crystal & symmetry & system & functional & remark & result & expt. \\
\hline
NH4ZrSnF7 & #53 & Mössbauer hyperfine parameters of 119Sn & DFT-r2SCAN & - & δIS (Sn, rel. to CaSnO3 or SnO2) 3.63 mm/s; quadrupole splitting ΔEQ of Sn 1.73 mm/s; Vzz at the Sn nucleus -20.7 ×10²¹ V/m²; tin electric field gradient (EFG) asymmetry parameter 0.19 & - \\
C14H11ClN2OS & #2 & - & r2SCAN+rVV10 & - & E_form -0.1 eV per atom & - \\
Na4PbSi2Te6 & #5 & - & r2SCAN+rVV10 & - & electron effective mass me* along the b direction 0.37 m0; effective mass of electrons at an angle of 10° to the crystallographic a axis 0.40 m0; electron effective mass at 10° from the normal to the ab plane 0.90 m0 & - \\
2H-BaNiO3 & P63/mmc & - & r2SCAN+U & - & density of states effective mass for electrons 6.7 m0; effective conduction band density of states (300 K) 4.4e+20 per cm³; spacing of the two lowest CBs 0.00 eV; mh* 3.6 m0; density of states effective mass of holes 5.6 m0; valence band effective density of states Nv at 300 K 3.4e+20 per cm³ & - \\
CaLaMg & #107 & - & DFT-r2SCAN & - & E_form 0.0 eV per atom & - \\
HfPd9Ga2 & P4/mmm & - & DFT-r2SCAN & - & orbital-resolved DOS at EF for Hf 5d (eV⁻¹ per Hf atom) 0.30; orbital-resolved DOS at EF for Pd 4d (eV⁻¹ per Pd atom) 0.58; orbital-resolved DOS at EF for Ga 4s (eV⁻¹ per Ga atom) 0.14; orbital-resolved DOS at EF for Ga 4p (eV⁻¹ per Ga atom) 0.14 & - \\
Chevrel-phase UMo6S8 & - & - & DFT-r2SCAN & - & atomic volume 18 Å³/atom & - \\
Y2Rh4Ga3Al & P-4m2 & - & DFT-r2SCAN & - & real part ε1 of the complex permittivity for 633 nm light -3.7; imaginary part of the dielectric function at 633 nm 15 & - \\
Rb2SiH4 & #11 & - & DFT-r2SCAN & - & electron effective mass m* 0.79 m0 & - \\
HfTiMnRu & #216 & Mössbauer hyperfine parameters of 99Ru & DFT-r2SCAN & - & Ru Mössbauer shift δ (w.r.t. Ru metal) 0.09 mm/s; Ru quadrupole interaction eQV_zz 0.00 mm/s & - \\
BaPdScS3 & #63 & - & DFT-r2SCAN & - & Im ε_inter at ħω = 0.5 eV 11; Im ε_inter at ħω = 0.75 eV 11; Im ε_inter at ħω = 1 eV 3.1; Im ε_inter at ħω = 1.25 eV 1.3; Im ε_inter at ħω = 1.5 eV 1.8; Im ε_inter at ħω = 2 eV 2.6 & - \\
AgRuTaO6 & #149 & - & DFT-r2SCAN & elastically unstable & single-crystal elastic constant C11 232 GPa; single-crystal elastic constant C12 134 GPa; single-crystal elastic constant C13 59.7 GPa; single-crystal elastic constant C33 107 GPa; single-crystal elastic constant C44 -12.1 GPa; single-crystal elastic constant C15 -21.6 GPa & - \\
Sr2AgIn2 & #38 & - & DFT-r2SCAN & - & Drude plasma frequency 4.33 eV; rms electron group velocity at EF 6.89 ×10⁵ m/s; resistivity–mean free path product (ρλ) 19.0 ×10⁻¹⁶ Ω m²; ħω_p,min 2.69 eV; largest principal plasma frequency 5.32 eV; product of resistivity and electron mean free path along the most favourable axis 14.0 ×10⁻¹⁶ Ω m² & - \\
Sr2Pd4InSb3 & #115 & - & DFT-r2SCAN & - & Drude plasma frequency 4.62 eV; rms electron group velocity at EF 6.07 ×10⁵ m/s; resistivity–mean free path product (ρλ) 14.5 ×10⁻¹⁶ Ω m²; ħω_p,min 3.85 eV; largest principal plasma frequency 4.96 eV; product of resistivity and electron mean free path along the most favourable axis 12.5 ×10⁻¹⁶ Ω m² & - \\
Y2MnFeO6 & P21/c & - & r2SCAN+U & - & VB1–VB2 splitting in the spin channel of the VBM 0.90 eV & - \\
(C2H10N2)Br2 & C2/m & - & r2SCAN+rVV10 & - & single-crystal elastic constant C44 13.3 GPa; single-crystal elastic constant C55 7.6 GPa; single-crystal elastic constant C66 6.4 GPa; single-crystal elastic constant C15 6.4 GPa; single-crystal elastic constant C25 -2.6 GPa; single-crystal elastic constant C35 -2.4 GPa & - \\
Cu4AgSb & #216 & - & DFT-r2SCAN & - & lightness (L*) 85; color coordinate a* 1; b* (CIELAB color) 11; colour coordinate C* (CIELAB) 11 & - \\
CrRh2Ir5 & #139 & - & DFT-r2SCAN & - & minimum Cr–Ir interatomic distance 2.68 Å; dNN(Ir–Ir) 2.68 Å; dNN(Rh–Rh) 2.69 Å & - \\
C18H32CdN6O8 & C2 & - & r2SCAN+rVV10 & - & linear pressure coefficient of Eg 3.5 meV/GPa; calculated bandgap volume deformation potential αV -0.05 eV; calculated volume deformation potential of the minimum direct band gap -0.36 eV; bulk modulus of elasticity 13.8 GPa & - \\
ordered Ba0.5Sr0.5B6 & #225 & - & DFT-r2SCAN & - & 5p-projected electron count per Ba site in the occupied bands 5.9; Ba 5p-band center vs. EF (occupied states) -12.29 eV; 2p-projected electron count per B site in the occupied bands 2.5; B 2p-band center vs. EF (occupied states) -4.17 eV & - \\
ordered Hf0.75Ti0.25N & #166 & - & DFT-r2SCAN & - & volume-specific absorption cross-section σ_abs/V of a small sphere in H₂O (400–700 nm) 61 μm²/μm³; volume-specific absorption cross-section σ_abs/V of a small sphere in H₂O (700–1350 nm) 0.94 μm²/μm³ & - \\
C5H11NO2S & C2/c & - & r2SCAN+rVV10 & - & electron effective mass m* 1.80 m0 & - \\
FeIr & #12 & - & DFT-r2SCAN & - & shear modulus 108 GPa; Young's modulus E 281 GPa; Poisson's ratio ν 0.31; ρ 15.5 g/cc; bulk modulus of elasticity 240 GPa; Ranganathan–Ostoja-Starzewski anisotropy index 0.28 & - \\
SrZnSn & #194 & - & DFT-r2SCAN & - & single-crystal elastic constant C11 109 GPa; single-crystal elastic constant C12 27.1 GPa; single-crystal elastic constant C13 17.9 GPa; single-crystal elastic constant C33 62.0 GPa; single-crystal elastic constant C44 23.4 GPa & - \\
Td-niobium iridium tetratelluride & - & - & DFT-HSE06 & - & calculated Eg 0.0 eV & - \\
D03-ordered triiron aluminide & - & - & DFT-r2SCAN & - & net magnetization 1.79 T; DOS spin polarization at EF -71 % & saturation magnetisation 1.1 T (293 K) \\
TlSrCrCl6 & P-31c & - & r2SCAN+U+rVV10 & - & distance to the convex hull 77 meV/atom; ρ 3.51 g/cc; ΔEf with SOC -1.767 eV per atom & - \\
Li2Y2PaS6 & C2/m & - & DFT-r2SCAN & - & electron effective mass at 8° from the c axis 0.72 m0; electron effective mass me* along the b direction 0.89 m0; effective mass of electrons at an angle of 8° to the normal of the (100) plane 0.99 m0 & - \\
BaAg2S2 & #141 & - & r2SCAN+rVV10 & - & energy separation between the two highest valence bands 0.00 eV & - \\
La3ZnGa2 & #123 & - & DFT-r2SCAN & - & shear modulus 27.0 GPa; Young's modulus E 69.2 GPa; Poisson's ratio ν 0.28; ρ 6.42 g/cc; bulk modulus of elasticity 52.5 GPa; Ranganathan–Ostoja-Starzewski anisotropy index 0.61 & - \\
ordered K0.5Na0.5GaCl4 & #148 & - & r2SCAN+rVV10 shifted to the HSE06 gap & - & energy at which direct absorption first reaches 1 per micrometre 6.07 eV; calculated absorption onset energy minus bandgap 0.02 eV; energy at which direct absorption first reaches 10 per micrometre 6.51 eV; direct-transition absorption coefficient α(589 nm) 0.00 per μm; η_max of an ideal 0.5 μm thick solar cell (direct transitions only) 0.0 % & - \\
SrAu4 & #12 & - & DFT-r2SCAN & - & E_form -0.5 eV per atom & - \\